Calculated properties

The (110) surface of NH4At (space group P-43m) (15.4 Å film) was studied in PBEsol, where its ionization potential equals 4.89 eV.
Within PET-OMat-S (machine-learned potential), tin-site germanium in magnesium gallium tin nitride (MgGa2SnN4) (space group I-42m) (1 in 4) is found to have a substitution energy of -0.86 eV.
RbAuSe (space group Cmcm) was studied in HISS, where its calculated band gap equals 2.96 eV.
Cl substituting for Te (site 1 of 6) in MgCd4HgTe6 (space group Cm) (1 in 18) was studied in AM05 (remark: doubtful: it includes the strain energy of another functional's geometry), where its substitution energy equals 0.35 eV.
The (11-20) surface of SrMgZn2Ge2 (space group P-3m1) (10.7 Å film) was studied in GAM (remark: doubtful: it includes the strain energy of another functional's geometry), where its surface energy equals 0.46 J/m².
intermetallic Mo7Ni (space group Im-3m) was studied in HSE06, where its density of states within about 0.4 eV of the Fermi level equals 0.559 states/eV per atom.
TiGeN2O (space group Cc) was studied in r2SCAN, where its formation energy equals -1.32 eV per atom.
TaSiTe (space group P4/nmm) was studied in rVV10, where its lowest optical phonon at the zone centre (negative if imaginary) equals 66.52 cm⁻¹.